intermetallic La2CuGa3 [No. 69] by r²SCAN -> wavelength of the reflectance dip 670 nm, minimum reflectance of the dip 43 %
Ca2ScSbO6 [No. 11] by r²SCAN -> calculated min. direct gap (incl. SOC) 3.76 eV